Computed values

formula	symmetry	case	method	bulk modulus [GPa]	measured
rock-salt CaS	Fm-3m	at 1 GPa	PBE	61	CaS (Fm-3m) at ambient pressure: bulk modulus 64 GPa
zinc-blende AlAs	F-43m	-	PET-OMAD-S (machine-learned potential)	67	bulk modulus 78.1 GPa